DFT results

gaseous TiCl3(hmds)⁻, doublet, anion of: (bis(trimethylsilyl)amido)trichlorotitanium by ωB97X-D3(BJ) -> Hirshfeld charge on Ti 0.34 e, Hirshfeld charge on each Cl atom -0.29 e, Hirshfeld fragment charge, hmds -0.44 e, Hirshfeld spin density on Ti 0.89, Hirshfeld spin density on each chlorine atom 0.03, Hirshfeld spin population on the bis(trimethylsilyl)amido ligand 0.03